Computed values

rhombohedral Ba2Au3(11-20) slab (space group R-3m), t_film = 11.9 Å by PBEsol -> theoretical band gap 0.00 eV
monoclinic ordered InAs0.4Sb0.6 (space group Cm) by SevenNet-l3i5 (machine-learned potential) -> Debye temperature from elastic wave velocities 174.0 K